First-principles data

a supported cluster of 2 magnesium atoms on bare β-Si3N4(0001) (most stable flat-lying geometry) was studied in r2SCAN+rVV10 (remark: the surface is metastable, as it has a lower form), where its shortest Mg-Mg distance within the cluster equals 3.58 Å, its shortest distance to a surface N atom equals 2.07 Å, its net Bader charge on the cluster equals 3.36 e, its net Hirshfeld spin moment on the cluster equals 0.1 μB and its adhesion energy against the free cluster frozen in this shape (positive if bound) equals 6.88 eV.